[r2SCAN+rVV10] C14H12Cl2N2 in P21/c, #14: mean Bader charge on carbon atoms = 0.06 e, mean Bader charge on hydrogen atoms = 0.06 e, mean Bader charge on nitrogen atoms = -0.51 e, mean Bader charge on chlorine atoms = -0.23 e
[DFT-r2SCAN] Sr2MnPd3Ge4 in P-4m2, #115: mean Bader charge on strontium atoms = 1.40 e, mean Bader charge on manganese atoms = 0.56 e, mean Bader charge on palladium atoms = -0.76 e, mean Bader charge on germanium atoms = -0.27 e
[r2SCAN+rVV10] LaCuPBr in R-3m, #166: mean Bader charge on lanthanum atoms = 1.70 e, mean Bader charge on copper atoms = 0.23 e, mean Bader charge on phosphorus atoms = -1.23 e, mean Bader charge on bromine atoms = -0.71 e
[r2SCAN+rVV10] SbTeSe in C2/m, #12: mean Bader charge on antimony atoms = 0.81 e, mean Bader charge on tellurium atoms = -0.19 e, mean Bader charge on selenium atoms = -0.62 e
[DFT-r2SCAN] pyrite-type CdS2 in Pa-3: mean Bader charge on cadmium atoms = 1.01 e, mean Bader charge on sulfur atoms = -0.50 e
[r2SCAN+rVV10] TlY2CuTe4 in Cmcm, #63: mean Bader charge on thallium atoms = 0.53 e, mean Bader charge on yttrium atoms = 1.85 e, mean Bader charge on copper atoms = 0.17 e, mean Bader charge on tellurium atoms = -1.10 e
[r2SCAN+rVV10] PdAs2F8 in C2/m: mean Bader charge on palladium atoms = 1.21 e, mean Bader charge on arsenic atoms = 2.10 e, mean Bader charge on fluorine atoms = -0.68 e
[r2SCAN+rVV10] Rb2MnSe3 in Cmcm, #63: mean Bader charge on rubidium atoms = 0.81 e, mean Bader charge on manganese atoms = 1.11 e, mean Bader charge on selenium atoms = -0.91 e
[DFT-r2SCAN] CdSO3 in P21/c, #14: mean Bader charge on cadmium atoms = 1.42 e, mean Bader charge on sulfur atoms = 2.62 e, mean Bader charge on oxygen atoms = -1.35 e
[DFT-r2SCAN] Sc4ZrIn5 in P4/mmm, #123: mean Bader charge on scandium atoms = 1.25 e, mean Bader charge on zirconium atoms = 0.87 e, mean Bader charge on indium atoms = -1.17 e
[DFT-r2SCAN] Mg15Ag in P-6m2: mean Bader charge on silver atoms = -2.98 e
[DFT-r2SCAN] Ca3Cu11 in Immm, #71: mean Bader charge on calcium atoms = 1.38 e, mean Bader charge on copper atoms = -0.38 e
[r2SCAN+rVV10] La3CuGaSe7 in P63, #173: mean Bader charge on lanthanum atoms = 1.85 e, mean Bader charge on copper atoms = 0.34 e, mean Bader charge on gallium atoms = 1.06 e, mean Bader charge on selenium atoms = -0.99 e
[r2SCAN+rVV10] Rb2AcUS4 in P2/m, #10: mean Bader charge on rubidium atoms = 0.80 e, mean Bader charge on actinium atoms = 2.03 e, mean Bader charge on uranium atoms = 1.94 e, mean Bader charge on sulfur atoms = -1.39 e
[DFT-r2SCAN] LiScPtIn in F-43m, #216: mean Bader charge on lithium atoms = 0.84 e, mean Bader charge on scandium atoms = 1.57 e, mean Bader charge on platinum atoms = -2.22 e, mean Bader charge on indium atoms = -0.19 e
[DFT-r2SCAN] Ag6InO8Cl in Fm-3m, #225: mean Bader charge on silver atoms = 1.05 e, mean Bader charge on indium atoms = 1.97 e, mean Bader charge on chlorine atoms = -0.76 e, mean Bader charge on oxygen atoms = -0.94 e